Calculated properties

We ran PBEsol on Si: the Si(001) surface with 4 O and 1 H added, structure d58012 and found that its energy relative to the initial configuration is 0.26 eV.